DFT results

Task: estimate the SevenNet-l3i5 (machine-learned potential) result for Zn5Ag3Al4 in Cm (remark: doubtful: the cell and its end members may not have kept one structure).
Answer: energy of mixing from Ag2Al and Zn2Al in the Cmcm structure -14.26 meV/atom